Calculated properties

| Compound | Symmetry | System | Theory | Remark | Result |
|---|---|---|---|---|---|
| Sb2SeTe2 | R3m | sheet, 3 layers | PBE+D3 | doubtful | ionization energy 4.19 eV |
| (11-20)-oriented α-sodium cobalt oxide surface | - | 8.7 Å film | WC | - | work function 3.06 eV |